Calculated properties

Within optB88-vdW//rev-vdW-DF2, the reaction WF2* + H* → WF* + HF* on Si-terminated tetragonal WSi2(112) (remark: this method puts whole depositions too far uphill) is found to have a Δ_rE for separately adsorbed species of 0.85 eV.

Within optB88-vdW//rev-vdW-DF2, the surface reaction Al(N(CH3)2)2(Me-amd)(ads) → Al(N(CH3)2)(Me-amd)(ads) + N(CH3)2(ads) on Al/Co-terminated CoAl(110) (Me-amd: N,N'-dimethylacetamidinate) (remark: this method puts whole depositions too far uphill) is found to have a Δ_rE for separately adsorbed species of -0.63 eV.

the reaction CN* → C* + N* on Mo/Si-terminated tetragonal MoSi2(110) was studied in optB88-vdW//rev-vdW-DF2 (remark: not checked against measurements), where its Δ_rE for separately adsorbed species equals -1.38 eV.

Within r2SCAN+rVV10//rev-vdW-DF2, the surface reaction CuO(hfac)(ads) → CuO(ads) + hfac(ads) on Cu(111) (hfac: hexafluoroacetylacetonate) (remark: this method puts whole depositions too far uphill) is found to have a Δ_rE for separately adsorbed species of 0.81 eV.